{"compound": "Y3Ni2Au", "space_group": "P4/mmm", "method": "PET-OMat-S (machine-learned potential)", "volume [Å3/atom]": 20.6}
{"compound": "Ba3MgN", "space_group": "Pm-3m", "method": "r²SCAN", "volume [Å3/atom]": 36.6}